| crystal | symmetry | functional | transverse wave speed c$_{T}$ in a polycrystalline solid [km s⁻¹] | θ$_{D}$ from elastic constants [K] |
|---|---|---|---|---|
| Nb$_{6}$Pt$_{3}$CuNi$_{2}$ | C2/m | PET-OMat-S (machine-learned potential) | 2.643 | 352.3 |
| ordered Cs$_{0.5}$K$_{0.5}$CdCl$_{2}$Br | I4/mmm | GAM | 1.823 | 190.4 |
| RuIrGa$_{2}$ | P4/mmm | PET-OMAD-S (machine-learned potential) | 2.623 | 367.0 |
| MgCdVO$_{4}$ | Cm | GGA-PBEsol | 2.901 | 422.4 |
| ordered Zn$_{0.5}$Cd$_{0.5}$S$_{0.25}$Se$_{0.5}$Te$_{0.25}$ | P1 | Stillinger-Weber (force field) | 2.417 | 271.4 |
| Mg$_{4}$SO$_{3}$ | Amm2 | HSE | 2.981 | 409.7 |
| DyYV2O8 | I-4m2 | MACE-MPA-0 (machine-learned potential) | 3.172 | 440.6 |
| ordered Na$_{0.4}$K$_{0.6}$Br | C2/m | GGA-PBEsol | 1.750 | 184.0 |
| LiNi2AsP | Cmcm | PET-OMat-S (machine-learned potential) | 2.183 | 302.5 |
| SnHfSi$_{2}$O$_{8}$ | Cmm2 | HSE | 4.622 | 711.8 |
| Mg2Cd2ZnS5 | Cm | HSE | 2.478 | 290.6 |
| Ti$_{10}$CdIn | C2/m | PET-OMat-S (machine-learned potential) | 2.537 | 323.9 |
| HgAlInSe$_{4}$ | I-4 | GGA-PBEsol | 1.686 | 186.2 |
| CdLuNO | Pmma | GGA-PBEsol | 2.172 | 294.6 |
| Nb$_{3}$Mn$_{2}$Fe | P4/mmm | r²SCAN | 3.164 | 434.6 |
| CaGa$_{2}$S$_{2}$Te$_{2}$ | C2 | HISS | 2.005 | 216.7 |
| AlGaSe$_{5}$ | I-4 | LDA | 2.255 | 258.8 |
| ordered Ta$_{0.75}$Nb$_{0.25}$As$_{0.25}$P$_{0.75}$ | Cm | GGA-PBEsol | 3.344 | 440.5 |
| ordered CsGeTe$_{0.5}$Se$_{0.5}$S$_{2}$ | P1 | GGA-PBEsol | 1.185 | 122.7 |
| CaMgSn2O6 | R3 | MACE-MPA-0 (machine-learned potential) | 3.477 | 495.3 |
| ordered Cd$_{0.8}$Hg$_{0.2}$S$_{0.2}$Se$_{0.2}$Te$_{0.6}$ | Cm | GGA-PBEsol | 1.553 | 165.8 |
| BeCdZn$_{2}$Te$_{4}$ | Cm | PET-OMat-S (machine-learned potential) | 1.983 | 213.6 |
| SrCaS6 | P-4 | BEEF-vdW | 2.266 | 267.5 |
| ordered Mg$_{0.2}$Zn$_{0.8}$Te$_{0.6}$Se$_{0.4}$ | P1 | MACE-MPA-0 (machine-learned potential) | 2.031 | 222.7 |